Computed values

monoclinic hafnium dioxide, Hf-site Mg, total spin moment of 1 μB in the +1 charge state and 0 μB in the 0 charge state; r2SCAN (remark: the same atoms are lower as another defect; the host also self-traps holes; from an extrapolated curve; such barriers missed their lab check, and real ones can be far lower); height of the crossing point above the initial-state minimum in the configuration coordinate diagram, hole capture at q = 0: 0.12 eV; nonradiative hole capture barrier in the Marcus approximation, charge state 0 before capture: 0.15 eV